First-principles data

- Al3PAs2 (Imm2), (001)-plane biaxial strain: +1.5%: PET-OMat-S (machine-learned potential) strain energy E_s 3.480 meV/atom, average in-plane stress (σ_xx + σ_yy)/2 (tensile > 0) 1.626 GPa
- Na2CuAs (Cmcm), uniaxially strained by +1% along [001]: PBEsol strain energy E_s 0.314 meV/atom, σ_uniaxial (tensile > 0) 0.485 GPa
- wurtzite ZnS (P63mc), -1% biaxial strain in the (10-10) plane: Stillinger-Weber (force field) strain energy E_s 1.285 meV/atom, average in-plane stress (σ_xx + σ_yy)/2 (tensile > 0) -1.067 GPa
- AgAl3As2Te2 (P-4m2), (100)-plane biaxial strain: +0.8%: r2SCAN strain energy E_s 1.263 meV/atom, average in-plane stress (σ_xx + σ_yy)/2 (tensile > 0) 0.942 GPa
- MgHg3SeTe3 (R3m), +0.8% biaxial strain in the (0001) plane: r²SCAN+D3(BJ)-ATM strain energy E_s 0.980 meV/atom, average in-plane stress (σ_xx + σ_yy)/2 (tensile > 0) 0.590 GPa
- wolframite-type MgMoO4 (P2/c), (001)-plane biaxial strain: -2.4%: PET-OMat-S (machine-learned potential) strain energy E_s 9.582 meV/atom, average in-plane stress (σ_xx + σ_yy)/2 (tensile > 0) -6.000 GPa
- MgCd3Hg2Te6 (P3m1), uniaxially strained by +1.2% along [1-100]: MACE-MPA-0 (machine-learned potential) strain energy E_s 0.571 meV/atom, σ_uniaxial (tensile > 0) 0.424 GPa
- Mg2CuAlSe4 (I-42m), +3% biaxial strain in the (100) plane: r2SCAN strain energy E_s 7.916 meV/atom, average in-plane stress (σ_xx + σ_yy)/2 (tensile > 0) 1.733 GPa
- InGaAl2P4 (Cm), -4.5% (001) biaxial strain, out-of-plane dimension fixed: MACE-MPA-0+D3(BJ) (machine-learned potential) strain energy E_s 59.88 meV/atom, average in-plane stress (σ_xx + σ_yy)/2 (tensile > 0) -10.65 GPa
- Na2LaO6I (R-3), +2% (11-20) biaxial strain, out-of-plane dimension fixed: r²SCAN+rVV10 strain energy E_s 7.469 meV/atom, average in-plane stress (σ_xx + σ_yy)/2 (tensile > 0) 4.162 GPa
- PbSnSSe (R3m), +0.8% biaxial strain in the (0001) plane: r2SCAN strain energy E_s 0.667 meV/atom, average in-plane stress (σ_xx + σ_yy)/2 (tensile > 0) 0.535 GPa
- Sn2GeSi2 (R-3m), (0001)-plane biaxial strain: -1.6%: HSE06 strain energy E_s 6.343 meV/atom, average in-plane stress (σ_xx + σ_yy)/2 (tensile > 0) -2.342 GPa